Calculated properties

Compound; Symmetry; Theory; Density of states within about 0.4 eV of the Fermi level [states/eV per atom]; Spin polarisation near the Fermi level [%]; Largest spin moment on one atom [μB]
GaPd14Cr; P4/mmm; PBEsol; 1.248; 16.64; 2.756